First-principles data

amorphous SiO2 with 4.1 OH per nm², reaction O-[C3H9Si]* + Co(iPr-amd)2 → O-Co(iPr-amd)* + [C3H9Si]iPr-amd (Co(iPr-amd)2 = bis(N,N'-diisopropylacetamidinato)cobalt) at a full inhibitor layer of (dimethylamino)trimethylsilane (bound by SiMe3(NMe2) + H* → SiC3H9* + C2H7N; 2.8 per nm²), 1.45 nm² cell / ωB97M-V//r²SCAN+rVV10 (remark: not checked against measurements; one patch of a glass that a learned potential made; the slab has a lower form) / reaction energy to the adsorbed products, relative to the separated reactants 1.09 eV
bare (0001) face of ruthenium, reaction HfCl4 → HfCl3* + Cl* at a full inhibitor layer of 1-hexene (bound by BuCHCH2 → C6H11* + ½ H2; 4.4 per nm²), less one molecule per cell,, 1.57 nm² supercell / rev-vdW-DF2//r²SCAN+rVV10 (remark: not checked against measurements; the inhibitors move aside, over an unknown barrier; the top may be a constrained point on the way into the layer) / saddle-point energy relative to the isolated reactants 0.02 eV / transition-state energy difference between the inhibited and uninhibited surfaces (inhibited − uninhibited, each at its best site) 2.35 eV
bare (111) face of copper, (benzene)(1,3-cyclohexadiene)ruthenium adsorbed, 0.88 nm² supercell, gas pressure 10 Pa / transition-state theory on r²SCAN+rVV10 / log10 of the equilibrium fractional coverage by the intact molecule at 250 °C, ignoring reactions -4.7
bare (110) face of tungsten, reaction Hf(OiPr)4 → Hf(OiPr)3* + OiPr* (Hf(OiPr)4 = tetraisopropoxohafnium) at a full inhibitor layer of butanethiol (bound by BuSH → C4H9S* + ½ H2; 6.1 per nm²), less one molecule per cell,, 1.48 nm² supercell, gas pressure 10 Pa / transition-state theory on r²SCAN+rVV10 (remark: not checked against measurements; from a constrained structure, not a true saddle; the reference layer relaxed to a lower form; with estimated vibrations) / log₁₀ of the Arrhenius prefactor for the surface reaction starting from the adsorbed state, in s⁻¹, at 250 °C 10.3 / log10 of the forward rate constant from the adsorbed state (s⁻¹) at 250 °C -45.2
amorphous HfO2 with 6.7×10¹⁴ OH/cm², reaction C7H18NO3Si* + H* → C7H19NO3Si at a full inhibitor layer of (3-aminopropyl)triethoxysilane (bound by APTES + H* → SiC7H18NO2* + C2H6O; 1.7 per nm²), 1.19 nm² supercell / transition-state theory on rev-vdW-DF2//r²SCAN+rVV10 (remark: r2SCAN+rVV10 missed its lab check on layers' densities and losses; one patch of a glass that a learned potential made; the loss may only thin the layer; the reference surface relaxed to a lower form) / log10 of the net turnover frequency in s⁻¹ at 150 °C, neglecting competing reactions -18.3 / log10 of the net turnover frequency in s⁻¹ at 250 °C, neglecting competing reactions -10.4 / log10 of the net turnover frequency in s⁻¹ at 350 °C, neglecting competing reactions -5.1 / log10 of the net turnover frequency in s⁻¹ at 450 °C, neglecting competing reactions -1.3
bare Co(0001), tetrakis(ethylmethylamido)hafnium adsorbed, 1.47 nm² cell / transition-state theory on rev-vdW-DF2//r²SCAN+rVV10 (remark: this method missed its lab check on desorption) / Arrhenius parameter E_a of molecular desorption at 250 °C 2.00 eV / common logarithm of k_des in s⁻¹ for the molecularly adsorbed species leaving intact at 150 °C -0.3 / common logarithm of k_des in s⁻¹ for the molecularly adsorbed species leaving intact at 250 °C 4.3 / common logarithm of k_des in s⁻¹ for the molecularly adsorbed species leaving intact at 350 °C 7.4 / common logarithm of k_des in s⁻¹ for the molecularly adsorbed species leaving intact at 450 °C 9.6
bare (100) face of TiN, reaction Ru(EtCp)2 → C14H17Ru* + H* (by C-H scission, on the surface's metal atoms; Ru(EtCp)2 = bis(ethylcyclopentadienyl)ruthenium) at a full inhibitor layer of 1-octanethiol (bound by OctSH → C8H17S* + ½ H2; 5.6 per nm²), 1.78 nm² supercell, gas pressure 10 Pa / transition-state theory on optB88-vdW//r²SCAN+rVV10 (remark: not checked against measurements; from a constrained structure, not a true saddle; its electronic state is in doubt; with estimated vibrations) / Arrhenius parameter E_a for the rate constant from the adsorbed state at 250 °C 7.00 eV / log10 of the forward rate constant from the adsorbed state (s⁻¹) at 250 °C -53.9
bare WC(0001), ending in W, reaction Ru(tmm)(CO)3 → Ru(tmm)(CO)2* + CO* (Ru(tmm)(CO)3 = tricarbonyl(trimethylenemethane)ruthenium) at a full inhibitor layer of (dimethylamino)trimethylsilane (bound by SiMe3(NMe2) → SiC4H12N* + CH3*; 1.1 per nm²), 0.88 nm² cell / optB88-vdW//r²SCAN+rVV10 (remark: not checked against measurements) / saddle-point energy relative to the isolated reactants -2.98 eV / E_TS − E_IS, with the adsorbed state as initial state (IS) 0.16 eV / transition-state energy difference between the inhibited and uninhibited surfaces (inhibited − uninhibited, each at its best site) 2.25 eV / reaction energy to the adsorbed products, relative to the separated reactants -3.34 eV
clean ruthenium (0001) versus OH-terminated amorphous SiO2 (4.1 OH/nm²), initial uptake of trihydrido(trimethylamine)aluminium with no inhibitor, P_prec = 10 Pa / transition-state theory on r²SCAN+rVV10 (no better than guessing on published processes) (remark: this method missed its lab check on sticking probabilities; first steps on ideal surfaces, not a film's selectivity; one patch of a glass that a learned potential made; the slab has a lower form; this approach missed its lab check on selectivity; uptake on Ru(0001) may be too high) / decadic logarithm of the uptake rate ratio r(Ru(0001))/r(SiO2) at 150 °C 0.0 / decadic logarithm of the uptake rate ratio r(Ru(0001))/r(SiO2) at 250 °C 0.0 / decadic logarithm of the uptake rate ratio r(Ru(0001))/r(SiO2) at 350 °C 0.1
wurtzite ZnO(0001) surface hydroxylated with 5.6 OH/nm² at bridging sites, reaction O-[C3H9Si]* + Hf(NMe2)4 → O-Hf(NMe2)3* + [C3H9Si]NMe2 (Hf(NMe2)4 = tetrakis(dimethylamido)hafnium) at a full inhibitor layer of (dimethylamino)trimethylsilane (bound by SiMe3(NMe2) + H* → SiC3H9* + C2H7N; 2.8 per nm²), 1.44 nm² supercell, gas pressure 10 Pa / transition-state theory on r²SCAN+rVV10 (remark: not checked against measurements; a higher saddle may lie on the way; from a constrained structure, not a true saddle; the polar slab has an unscreened field; the separated products may be too high; with estimated vibrations) / log10 of the net turnover frequency in s⁻¹ at 150 °C, neglecting competing reactions -36.3 / log10 of the net turnover frequency in s⁻¹ at 250 °C, neglecting competing reactions -30.8 / log10 of the net turnover frequency in s⁻¹ at 350 °C, neglecting competing reactions -27.1
clean NiSi(010) facet (space group No. 62 in the Pnma setting, shortest lattice vector b), reaction RuCp2 → Ru(C5H5)* + C5H5* (RuCp2 = bis(cyclopentadienyl)ruthenium), 1.13 nm² supercell / RPBE//r²SCAN+rVV10 (remark: r2SCAN+rVV10 missed its lab check on barriers; a higher saddle may lie on the way; a structure isn't fully relaxed; crowded by its periodic images; the path was followed in a higher electronic state; the slab has a lower form) / saddle-point energy relative to the isolated reactants 1.41 eV
Si(100)-2×1 fully covered by H–Si–Si–OH dimers with the same orientation along the row, tetrakis(dimethylamido)hafnium adsorbed on a full inhibitor layer of (dimethylamino)trimethylsilane (bound by SiMe3(NMe2) + H* → SiC3H9* + C2H7N; 3.4 per nm²), less one molecule per cell,, 1.18 nm² supercell / rev-vdW-DF2//r²SCAN+rVV10 (remark: not checked against measurements) / molecular ΔE_ads (negative for binding) -0.78 eV